Computed values

formula & space group & case & theory & energy of substitution [eV] \\
\hline
HfPt4In & P21/m, monoclinic & Ir substituting for Pt (next to 3 Hf, 1 In and 8 Pt), substituted fraction x = 1/16 & DFT (r2SCAN) & 0.78 \\